First-principles data

[r2SCAN on r2SCAN+rVV10 geometries] α-cristobalite SiO2(101) with 4.9 Q³ silanols/nm², intact adsorbed ethylene glycol, adsorbed at a surface density of 0.61 × 10¹⁴ per cm²: shift of the vacuum level by the adsorbate (relative to the adsorbate-free surface) = -0.50 eV
[r2SCAN on r2SCAN+rVV10 geometries] β-Si3N4(10-10) (4.5 NH2/nm², 4.5 NH/nm²), intact adsorbed GaMe3, adsorbed at a surface density of 0.76 × 10¹⁴ per cm²: shift of the vacuum level by the adsorbate (relative to the adsorbate-free surface) = 0.54 eV
[r2SCAN on r2SCAN+rVV10 geometries] clean In0.5Ga0.5As(110) surface, intact adsorbed HCOOH, adsorbed at a surface density of 0.69 × 10¹⁴ per cm² (remark: the alloy is an ordered stand-in): shift of the vacuum level by the adsorbate (relative to the adsorbate-free surface) = -0.36 eV
[r2SCAN on r2SCAN+rVV10 geometries] clean AlN(10-10) surface, intact adsorbed N2O, adsorbed at a surface density of 1.08 × 10¹⁴ per cm²: shift of the vacuum level by the adsorbate (relative to the adsorbate-free surface) = 0.92 eV
[r2SCAN on r2SCAN+rVV10 geometries] bare anatase TiO2(101), intact adsorbed SiH(NMe2)3, coverage 0.86 per nm² (remark: at best metastable, as a reacted form is lower): shift of the vacuum level by the adsorbate (relative to the adsorbate-free surface) = -1.26 eV
[r2SCAN on r2SCAN+rVV10 geometries] hydroxylated monoclinic HfO2(-111) surface (2.3 terminal OH/nm², 2.3 bridging OH/nm²), reacted 2,2,6,6-tetramethyl-3,5-heptanedione (enol) (split into C11H19O2 (on Hf) and H (on O)), adsorbed at a surface density of 0.57 × 10¹⁴ per cm² (remark: other products may be lower): shift of the vacuum level by the adsorbate (relative to the adsorbate-free surface) = -0.79 eV
[r2SCAN on r2SCAN+rVV10 geometries] hydroxylated (010) face of beta-Ga2O3 bearing 5.8 terminal and 5.8 bridging OH groups per square nanometer, adsorbed product of the step O-H* + AlMe3 → O-AlMe2* + CH4, adsorbed at a surface density of 0.73 × 10¹⁴ per cm² (remark: the product may have lower forms): shift of the vacuum level by the adsorbate (relative to the adsorbate-free surface) = 0.36 eV